## InGaZnO₄ with an amorphous structure, O atom (bonded to 1 In, 1 Ga and 2 Zn at 1.87 to 2.12 Å), no defects, quench #6
DFT-r2SCAN results
remark: such values missed their lab check; a learned potential made the glass
quadrupole coupling C_Q of ¹⁷O: 3.50 MHz
field-gradient asymmetry η: 0.39